Simulation summary

S on N's site next to interstitial H in BN (F-43m) (charge +1, spin 1/2, about Cs symmetry, nucleus: B with 4 N at 1.53 to 1.59 Å, 2.21 Å from the atom with the most spin, mean of 2 alike) was studied in PBEsol on HSE06 geometries (remark: this charge is never the stable one), where its isotropic ¹¹B hyperfine coupling a equals 13.8 MHz, its axial ¹¹B hyperfine coupling b (A∥ = a + 2b) equals 0.93 MHz, its quadrupole coupling eQVzz/h of ¹¹B equals -0.45 MHz and its net spin on the atom (in its Voronoi cell) equals 0.021 electrons.